Computed values

Formula  Case  Functional  E_form [eV]
corundum-type In2O3  neutral oxygen vacancy, 40-atom cell, O-rich  DFT-PBEsol  3.72